DFT results

At the HSE level, trigonal BaBi₂O₆ (112̄0) (P3̄1m, no. 162) (slab thickness = 11.2 Å) shows an E_vac − E_CBM of 5.38 eV.

According to SG4, monoclinic BaSr₅O₆ (010) (C2/m, no. 12) (slab thickness = 16.5 Å) has an E_vac − E_CBM of 1.16 eV.

According to HSE, orthorhombic In₂AlNP₂ (010) (Imm2, no. 44) (slab thickness = 5.9 Å) has an E_vac − E_CBM of 4.26 eV.

According to HSE, orthorhombic PbFe₂SnO₆ (110) (Pmn2₁, no. 31) (slab thickness = 8.9 Å) (remark: not the ground state; doubtful) has an E_vac − E_CBM of 5.13 eV.

At the HSE level, the (11-20) surface of LiLuTe2 (R-3m) (18.9 Å film) shows an E_vac − E_CBM of 3.50 eV.

According to HSE, the (001) surface of ZnSiO3 (Pnma) (9.6 Å film) has an E_vac − E_CBM of 3.38 eV.

According to HSE, monoclinic Rb₂HOBr (010) (P2₁/m, no. 11) (slab thickness = 11.0 Å) has an E_vac − E_CBM of 1.18 eV.

According to r²SCAN, monoclinic CaAuBiSe₃ (001) (P2₁/m, no. 11) (slab thickness = 9.5 Å) has an E_vac − E_CBM of 4.62 eV.

According to HSE12, orthorhombic CsRbTe₃ (110) (Cmc2₁, no. 36) (slab thickness = 6.8 Å) has an E_vac − E_CBM of 2.26 eV.

At the r²SCAN level, orthorhombic Ag₂SiTe₃ (010) (Cmc2₁, no. 36) (slab thickness = 11.4 Å) shows an E_vac − E_CBM of 4.24 eV.

According to r²SCAN, the (010) surface of Mg2HgSe3 (Cc) (19.1 Å film) has an E_vac − E_CBM of 4.35 eV.

According to r2SCAN+D3(BJ), rhombohedral KInSbH (112̄0) (R3m, no. 160) (slab thickness = 11.3 Å) has an E_vac − E_CBM of 2.54 eV.